DFT results

rev-vdW-DF2 run on SiBrI* → SiI* + Br* on the Mo/Si-terminated (110) surface of tetragonal MoSi2 (remark: this method missed its lab check; no saddle, as the path falls straight to the products) finished: energy of the highest point on the proposed path relative to the adsorbed reactant = 0.00 eV
GGA-PBEsol run on layered hexagonal AlN co-doped with 16.7 cat% Be and 16.7 cat% Si, held flat, fully relaxed Al32Be8Si8N48 supercell, one special quasi-random structure (remark: not checked against measurements) finished: unit-cell edge length a = 3.216 Å, c lattice parameter = 4.152 Å
transition-state theory on rev-vdW-DF2//r2SCAN+rVV10 run on β-Si3N4(0001) surface with 6.0 OH groups and 6.0 NH groups per nm², etch step (*N)Si(OH)3 + H2O(g) → *NH + Si(OH)4(g) (H2O breaking the last Si-N back bond; once the site has reacted with 2 H2O), 1.50 nm² surface cell (remark: r2SCAN+rVV10 missed its lab check on barriers; the reference surface relaxed to a lower form; the surface is metastable, as it has a lower form) finished: log10(r/s⁻¹) for barrier crossing per vacant site from the gas at 1 Torr and 25 °C = -18.4, log10(r/s⁻¹) for barrier crossing per vacant site from the gas at 1 Torr and 250 °C = -9.9, log10(r/s⁻¹) for barrier crossing per vacant site from the gas at 1 Torr and 600 °C = -5.2, log10 of the rate constant in s⁻¹ for passage from the adsorbed state through the TS at 25 °C = -17.0, log10 of the rate constant in s⁻¹ for passage from the adsorbed state through the TS at 250 °C = -4.4, log10 of the rate constant in s⁻¹ for passage from the adsorbed state through the TS at 600 °C = 2.3
PW6B95-D3(BJ)//ωB97X-D3(BJ) run on gas-phase oxidative addition Ir(acac)(cod) + CH4 → IrH(acac)(CH3)(cod), acac: acetylacetonate, cod: 1,5-cyclooctadiene (remark: the same calculation in ωB97M-V missed its lab check on transition metals' reaction enthalpies; a species has a lower, rearranged form) finished: H(products) − H(reactants) at 298 K = 68.0 kJ mol⁻¹
harmonic transition-state theory on rev-vdW-DF2 run on the reaction cyclo[CCHCH2CH2CHCHCH2CH]* + O* → cyclo[CCH2CH2CHCCHCH2CH]* + OH* on Pt(111) (remark: this method missed its lab check on barriers) finished: log₁₀(k1/s⁻¹), forward step, per site with θ = 1 for each adsorbed reactant, T = 200 °C = 0.9, log₁₀(k1/s⁻¹), forward step, per site with θ = 1 for each adsorbed reactant, T = 300 °C = 3.0, log₁₀(k1/s⁻¹), forward step, per site with θ = 1 for each adsorbed reactant, T = 400 °C = 4.5, log10 of the reverse reaction rate per site in s⁻¹ at unit coverages and 300 °C = 0.4
r2SCAN meta-GGA run on (Y, W) co-doped monoclinic Hf0.5Zr0.5O2 (P21/c) with 6.25% Y and 3.12% W on the cation sites, fully relaxed Zr15Hf14Y2WO64 supercell, one special quasi-random structure (remark: not checked against measurements) finished: E − E_Pca2_1 = -46.7 meV per formula unit
HSE06 on r2SCAN geometries run on niobium-doped cubic SrTiO3 (space group Pm-3m), 12.5% Ti-site substitution, 2.1×10²¹ cm⁻³, periodic neutral impurities, r2SCAN lattice of the undoped host, spin-orbit coupling neglected (remark: not checked against measurements; forms that distort the whole host were lower; unreliable, as the coarse k-mesh may polarize the carriers falsely) finished: VBM spin splitting (minority − majority) = -0.012 eV, minority-minus-majority spin splitting of the conduction band minimum (CBM) = 0.043 eV
ωB97M-V/C-PCM//B3LYP-D4 run on H3PO4-assisted hydrolysis of the Si–O bond in the SiO2 cluster model Si(OH)3-OSiH3 in aqueous solution, 1 M etchant, 3 more waters treated explicitly, associative channel (remark: this method missed its lab check) finished: ΔG(INT3, adduct) vs. separated reactants at 25 °C = 65.1 kJ mol⁻¹